Calculated properties

Q: What does r2SCAN give for AgZn8 in C2/m?
A: The formation energy is -0.01 eV/atom.

Task: estimate the r2SCAN+rVV10 result for monoclinic C<sub>6</sub>H<sub>4</sub>CaN<sub>2</sub>O<sub>5</sub> in P2<sub>1</sub>/c, no. 14.
Answer: formation energy -0.88 eV/atom

Q: What does r2SCAN give for TmRuSi in Pnma?
A: The formation energy is -0.93 eV/atom.

Q: What does r2SCAN+rVV10 give for triclinic C<sub>2</sub>ISr<sub>2</sub> in P-1, no. 2?
A: The formation energy is -0.73 eV/atom.

Q: What does r2SCAN give for orthorhombic GaRu<sub>5</sub>Ti<sub>6</sub> in Immm, no. 71?
A: The formation energy is -0.74 eV/atom.

Q: What does r2SCAN give for orthorhombic Co<sub>3</sub>Fe<sub>2</sub>Ti in Cmmm, no. 65?
A: The formation energy is -0.26 eV/atom.

Task: estimate the r2SCAN result for triclinic CaHf<sub>15</sub>O<sub>31</sub> in P1, no. 1.
Answer: formation energy -3.72 eV/atom

Q: What does r2SCAN give for DyFe4Al8 in I4/mmm?
A: The formation energy is -0.38 eV/atom.

Q: What does r2SCAN+U+rVV10 give for Rb3CuMn2Br9 in P-3m1?
A: The formation energy is -1.39 eV/atom.

Q: What does r2SCAN give for Ag2InGa3 in R-3m?
A: The formation energy is 0.10 eV/atom.

Q: What does r2SCAN give for orthorhombic AsLa<sub>2</sub>Pd<sub>3</sub> in Fmmm, no. 69?
A: The formation energy is -1.03 eV/atom.

Q: What does r2SCAN give for monoclinic Ba<sub>4</sub>LaO<sub>12</sub>Pd<sub>3</sub> in C2/m, no. 12?
A: The formation energy is -1.99 eV/atom.

Q: What does r2SCAN give for rhombohedral CaHfO<sub>6</sub>Tl<sub>2</sub> in R3, no. 146?
A: The formation energy is -2.15 eV/atom.

Task: estimate the r2SCAN result for La7Hf in Fm-3m.
Answer: formation energy 0.13 eV/atom

Task: estimate the r2SCAN result for tetragonal GaPt<sub>3</sub>Sn<sub>4</sub>Y<sub>2</sub> in P-4m2, no. 115.
Answer: formation energy -0.73 eV/atom

Q: What does r2SCAN give for monoclinic Ho<sub>2</sub>N<sub>4</sub>PmSm in P2/m, no. 10?
A: The formation energy is -1.86 eV/atom.